Calculated properties

1. breakdown of CCCC already adsorbed on molybdenum (321) into CCC* and adsorbed C: rev-vdW-DF2 (remark: not checked against measurements) reaction energy relative to isolated adsorbed species, without coadsorbate interactions -0.28 eV
2. Cu–Lu pair (neutral atoms, isolated), head-on impact, CM-frame energies, lowest electronic state obtained: scalar-relativistic MP2 (remark: not checked against measurements) r_min(E = 1 eV) 1.830 Å, r_min(E = 3 eV) 1.726 Å, r_min(E = 10 eV) 1.527 Å
3. clean Si0.25Ge0.75(001)-2×1, gain peak (mostly the Si-H stretch of SiH3 bonded to Si) in the infrared difference spectrum (after less before, reacting groups only, field normal to the surface, 20 cm-1 line width) of the step Si2H6(g) → Si2H5* + H* (at the two atoms of one dimer (bare Si and bare Si)), supercell cross-section 2.5 nm²: r2SCAN+rVV10 (remark: the product may have lower forms) harmonic wavenumber 1981 cm-1
4. Hf–Bi pair (neutral atoms, isolated), lowest-lying state found, measured from the free-atom dissociation limit: scalar-relativistic LDA (remark: not checked against measurements; lacks spin-orbit coupling, which matters here) interatomic potential energy U(r) at r = 1.2 Å 144.0 eV, interatomic potential energy U(r) at r = 1.3 Å 95.00 eV, interatomic potential energy U(r) at r = 1.4 Å 62.94 eV, interatomic potential energy U(r) at r = 1.5 Å 41.29 eV, interatomic potential energy U(r) at r = 1.6 Å 26.80 eV, interatomic potential energy U(r) at r = 1.8 Å 9.898 eV
5. zinc-blende AlP (F-43m), O on P's site, charge -1, O relaxed off the site, no free-carrier scattering, 1e20 defects/cm³: HSE06 (partly with r2SCAN force constants) + T-matrix and Boltzmann transport (remark: the same calculation in r2SCAN missed its lab check on dopants that give free carriers) average phonon-defect scattering rate at 1 THz due to the mass difference only 0.010 ns⁻¹, average phonon-defect scattering rate at 1.5 THz due to the mass difference only 0.054 ns⁻¹, average phonon-defect scattering rate at 2 THz due to the mass difference only 0.18 ns⁻¹, average phonon-defect scattering rate at 3 THz due to the mass difference only 1.2 ns⁻¹, average phonon-defect scattering rate at 4 THz due to the mass difference only 5.9 ns⁻¹, average phonon-defect scattering rate at 6 THz due to the mass difference only 15 ns⁻¹
6. a shorted capacitor of wurtzite AlN (0001) between Mo(110) electrodes, 6 cation planes thick, bcc Mo strained to fit the film, abrupt single-domain model: LDA on r2SCAN+rVV10 geometries (remark: the same calculation in r2SCAN+rVV10 missed its lab check; the film is so thin that its interfaces distort its middle; includes any change in the interface's bonding) ferroelectric modulation of the electron barrier height (polarisation away from minus towards the electrode) -0.59 eV
7. NF3 adsorbed on the hydroxylated (10-10) surface of wurtzite ZnO carrying 3.0 terminal OH, 3.0 bridging OH and 3.0 H2O per nm², molecularly adsorbed at 0.75 per nm²: rev-vdW-DF2//r2SCAN+rVV10 (remark: not checked against measurements; at best metastable, as a reacted form is lower in r2SCAN+rVV10) adsorption energy (negative if bound) -0.17 eV
8. monoclinic hafnium(IV) oxide (No. 14), nitrogen–hydrogen defect pair (N_i–H_i), total magnetization (μB): 1 for q = -1, 0 for q = -2, metastable minimum for q = -2: DD-r2SCAN (remark: one charge is never the lowest (negative U); the same atoms are lower as another defect; the host also self-traps holes; such barriers missed their lab check, and real ones can be far lower) hole capture barrier from Marcus theory (initial charge state -2) 0.40 eV
9. Ta-doped 2H-MoSe2 (P63/mmc) with 3.12% of Mo sites substituted (5.0×10²⁰ cm⁻³), bulk layered material, ordered neutral dopants, lattice constants fixed at pristine r2SCAN+rVV10 values, SOC neglected: TASK on r2SCAN+rVV10 geometries (remark: the same calculation in HSE06 missed its lab check) calculated band-gap change ΔE_g for jellium hole doping of the pure host to the same carrier concentration 0.005 eV
10. SiN:H (amorphous, H content 20 at.%, model Si44N62H26), reaction Si-N + H2O → Si-OH + H-N of one molecule with one Si-N bond, at one 1.74 Å bond picked for a low transition state, with the attacked Si bonded to 4 N, and the leaving N to 1 H and 2 Si at angles of 115° and 124° to the bond, before the molecule comes: r2SCAN+rVV10 (remark: the glass is a bond-switching model) atoms-in-molecules (AIM) charge on the Si undergoing attack 3.06 e, Bader charge on the leaving N atom -1.96 e
11. NH2 adsorbed on Ru(0001) precovered with 0.6 cymene per nm², 1.59 nm² cell, cymene: p-cymene: rev-vdW-DF2 minimum bond length from adsorbed-species nitrogen to surface ruthenium 2.11 Å, internal N-H bond length of the adsorbate 1.02 Å
12. the gas-phase dissociative ionization e⁻ + SeI → Se + I⁺ + 2 e⁻: r2SCAN-D4//ωB97X-D3(BJ) (remark: not checked against measurements) E_th (thermochemical, 0 K) 12.53 eV
13. SnO2 (P42/mnm) with a substitutional tungsten concentration of 1.1×10²¹ cm⁻³ (4.17% of the tin positions), neutral dopants on a regular lattice, r2SCAN cell of the dopant-free crystal, SOC off: DFT (r2SCAN) (remark: not checked against measurements; dopant states pin the Fermi level, so the carrier count is an estimate) Fermi level position above the conduction band edge of the undoped host in the rigid-band approximation (RBA) at the same electron count 1.115 eV, density of states at the Fermi energy for a rigid-band model of the pristine host with equal electron density 1.5e+21 per eV per cm³
14. amorphous In-Ga-Zn-O (In:Ga:Zn = 1:1:4), Zn atom (bonded to 5 O at 1.95 to 2.48 Å), melt-quench model no. 4, without defects: DFT (r2SCAN) (remark: such values missed their lab check; a learned potential made the glass; the sign means little, as η is near 1) QCC C_Q for Zn-67 9.5 MHz, electric-field-gradient (EFG) asymmetry η 0.90
15. decomposition of CHNH2* to CNH2* and H* on the Sc/Si-terminated (010) surface of ScSi indexed with c < a < b: harmonic transition-state theory on RPBE//rev-vdW-DF2 (remark: the program warned about an electronic state) log10 of the forward rate constant in s⁻¹ at 200 °C 3.4, log10 of the forward rate constant in s⁻¹ at 300 °C 5.1, log10 of the forward rate constant in s⁻¹ at 400 °C 6.3, log10 of the reverse rate constant in s⁻¹ at 300 °C, per site at unit coverages 4.8
16. clean (0001) face of Al2O3 in the alpha phase, C atom (bonded to 3 H and C) of intact adsorbed EtOH, 0.73 nm⁻² coverage: r2SCAN ΔSCF on r2SCAN+rVV10 geometries binding energy E_b of the carbon 1s level with respect to the vacuum level of the surface without adsorbates (calibrated to one measured line) 290.52 eV
17. fluorine-passivated Si(100)-2×1 surface with one fluorine atom on each dimer atom, etch step (*Si)CF3 → *SiF + CF2(g) (CF2 leaving; once the site has reacted with 2 F2; C in place of the reacting Si atom), supercell cross-section 1.18 nm²: r2SCAN+rVV10 (remark: not checked against measurements; may include the relief of strain in an etched pit; other bonds change too) reaction energy (to the adsorbed products, before desorption) 0.99 eV
18. rock-salt magnesium monoxide, germanium dopant on a magnesium site, lowest formation energy configuration for each q: DD-r2SCAN (remark: not checked against measurements) trace of the relaxation volume tensor for q = +2, E_F at the VBM 0.7 Å^3, ΔV_rel (q = +2, E_F = E_C) 21.4 Å^3, rate of change of the formation energy with equibiaxial tensile strain in (001), charge +2, Fermi level at the top of the valence band -11 meV/%, strain sensitivity of the charged-state formation energy at the VBM, q = +2, uniaxial tensile stress along [110], signed per unit tensile strain -5 meV/%
19. the reaction Ni(tmeda)Cl2* + Si* → Ni(tmeda)Cl* + SiCl* on Si-terminated NiSi2(111), tmeda: tetramethylethylenediamine: r2SCAN+rVV10//rev-vdW-DF2 (remark: this method puts whole depositions too far uphill) reaction energy relative to isolated adsorbed species, without coadsorbate interactions -1.00 eV
20. Ge–Ge oxidation in GeH2F–GeH3 (Ge cluster model) by HO2⁻(aq), 3 more waters included explicitly, 1 mol dm⁻³ etchant, oxidation proceeds stepwise: LC-ωPBE-D3(BJ)/SMD//B3LYP-D4 (remark: this method missed its lab check; ωB97M-V's barriers for Ge and SiGe are far above those from measured etch rates) ΔG‡(25 °C, largest rise from reactants or any earlier minimum) 116.6 kJ/mol, log₁₀(k_TST/s⁻¹) per bond (25 °C, [etchant] = 1 M) -7.6
21. dissociation step N2* → 2N* on the Si-terminated t-MoSi2(112) surface: rev-vdW-DF2 (remark: not checked against measurements; the surface itself rearranges) reaction energy relative to isolated adsorbed species, without coadsorbate interactions -1.78 eV
22. monoclinic zirconium(IV) oxide, interstitial nitrogen atom, charge state -1, 3-fold coordinated O site, C1 symmetry: RPBE at r2SCAN's lattice (remark: the structure may be metastable in r2SCAN) N-O bond distance at the defect site 1.499 Å
23. dipolar dissociation (DD) channel e⁻ + MgCl(NH2) → Cl⁻ + [Mg(NH2)]⁺ + e⁻ (gas phase): CCSD(T)//ωB97X-D3(BJ) (remark: not checked against measurements) E_th (thermochemical, 0 K) 8.41 eV
24. zinc-blende gallium(III) antimonide (No. 216), silicon dopant on an antimony site, defect charge -1, concentration 1e20 cm⁻³, carrier-phonon scattering not included: PBEsol (partly with r2SCAN force constants) + T-matrix and Boltzmann transport (remark: the same calculation in r2SCAN missed its lab check on dopants that give free carriers; the defect's scattering is probably a little low; the host's gap nearly or wholly closes in this functional) κ_lat at 300 K with the defect modeled as a pure force-constant perturbation 27.4 W/mK